First-principles data

Q: What does r²SCAN give for Co3Fe (C2/m) (remark: metallic, and in good metals electrons carry most of the heat)?
A: The ratio of bulk modulus to shear modulus is 1.78, the compressional wave velocity is 6.38 km/s, the shear-wave speed cs is 3.62 km/s, the mean sound velocity vm is 4.02 km/s, the θ_Debye is 535 K and the κ_min is 1.5 W/mK.

Task: estimate the r2SCAN+rVV10 result for SrAu2F12 (P-4m2).
Answer: first-order pressure coefficient of the electronic gap -73.3 meV/GPa, calculated band gap volume deformation potential 1.33 eV, calculated aV (lowest direct gap) 1.33 eV and bulk modulus under hydrostatic loading 18.1 GPa

Q: What does r²SCAN give for Zr4In (Imma)?
A: The optical absorption per unit volume of a small spherical particle in water between 400 and 700 nm is 14 μm²/μm³ and the optical absorption per unit volume of a small spherical particle in water between 700 and 1350 nm is 4.9 μm²/μm³.

Q: What does r2SCAN+rVV10 give for the 193Ir Mössbauer spectrum of IrMnTe4 (P2/m)?
A: The Ir Mössbauer isomer shift with respect to iridium metal is -0.71 mm/s.

Task: estimate the r2SCAN+rVV10 result for C10H12Cu2N10O2 (P21/c).
Answer: volume 9.8 Å3/atom

Task: estimate the r²SCAN result for PtFe4Zr (F-43m).
Answer: mean Bader basin volume V_Bader of Zr 12.9 Å^3, mean Bader basin volume V_Bader of Fe 12.2 Å^3 and mean Bader basin volume V_Bader of Pt 21.0 Å^3

Task: estimate the r2SCAN+rVV10 result for BaRhPtBi2 (P21/m).
Answer: optical absorption per unit volume of a small spherical particle in water between 400 and 700 nm 22 μm²/μm³ and optical absorption per unit volume of a small spherical particle in water between 700 and 1350 nm 6.1 μm²/μm³

Task: estimate the r2SCAN shifted to the HSE06 gap with spin–orbit coupling result for Zr2Ni2AlBi (I-42d).
Answer: ordinary refractive index at 589 nm 4.62 and index of refraction along c at a wavelength of 589 nm 4.80

Q: What does r2SCAN+rVV10 give for Sn4Sb3Se (Cmmm)?
A: The E_f is -0.09 eV/atom.

Task: estimate the r²SCAN result for NiIrGa (C2/m).
Answer: elastic modulus c11 322 GPa, elastic modulus c12 202 GPa, elastic modulus c13 144 GPa, elastic modulus c22 316 GPa, elastic modulus c23 168 GPa and elastic modulus c33 395 GPa

Task: estimate the r2SCAN+U result for NbTiFeO6 (P42nm).
Answer: distance to the convex hull 23 meV atom⁻¹ and mass per unit volume 4.95 g/cc

Q: What does r²SCAN give for Mn2YC2 (Fddd)?
A: The optical reflectivity R at 450 nm is 41 %, the optical reflectivity R at 550 nm is 45 %, the optical reflectivity R at 633 nm is 49 % and the optical reflectivity R at 650 nm is 50 %.

Q: What does r²SCAN give for Au4Zn3 (R-3m)?
A: The wavelength of the dip in R(λ) is 480 nm and the reflectance at the local minimum of the reflection spectrum is 67 %.

Q: What does r²SCAN give for CrHfP (Pnma)?
A: The elastic modulus c44 is 126 GPa, the elastic modulus c55 is 111 GPa and the elastic modulus c66 is 139 GPa.

Q: What does r²SCAN give for IrMoHf2 (Fm-3m)?
A: The E_f is -0.64 eV/atom.

Q: What does r²SCAN give for RhMn2V (P4/mmm)?
A: The wavelength of the dip in R(λ) is 600 nm and the reflectance at the local minimum of the reflection spectrum is 48 %.